Calculated properties

Q: What does r²SCAN give for α-B2O3 (space group P3121) (remark: with a line 97% as strong at 722 cm⁻¹)?
A: The frequency of the strongest Raman line above 50 cm⁻¹ is 218 cm⁻¹.